r2SCAN gives tetragonal N1 V1 Zr1 [P4/nmm, no. 129] a formation energy of -1.36 eV per atom.
r2SCAN gives rhombohedral Hf1 La6 O12 [R-3, no. 148] a formation energy of -3.46 eV per atom.
r2SCAN predicts that hexagonal Lu2 Se1 [P63/mmc, no. 194] (spin polarisation off) has a formation energy of -1.13 eV per atom.
As measured, Nd2 S3 (Pnma) has a formation enthalpy of -1125.5 kJ/mol, or -2.333 eV/atom (orthorhombic, 298 K). r²SCAN+rVV10 predicts that orthorhombic Nd2 S3 [Pnma, no. 62] has a formation energy of -2.43 eV per atom.